Simulation summary

compound, space group, case, theory, remark, isotropic ¹⁷⁷Hf hyperfine coupling a [MHz], axial ¹⁷⁷Hf hyperfine coupling b (A∥ = a + 2b) [MHz]
monoclinic HfO2, P21/c, "Ca on Hf's site, charge -1, spin 1/2, about C1 symmetry, nucleus: Hf with 7 O at 2.04 to 2.22 Å, 2.2 Å from the atom with the most spin", DD-PBE0 on HSE06 geometries, this charge is never the stable one; the isotropic part lacks core polarization, -15.6, -0.67